DFT results

We ran PET-MAD-S 1.6 (machine-learned potential) on a neutral Y-on-Al antisite in YPd2Al (P63/mmc) (32-atom cell, from the pure elements) and found that its E_form is 0.9 eV.
We ran PET-MAD-S 1.6 (machine-learned potential) on a neutral Tl vacancy (6-fold site) in Cs2Tl3Br5 (C2/m) (30-atom cell, from the pure elements) and found that its E_form is 1.7 eV.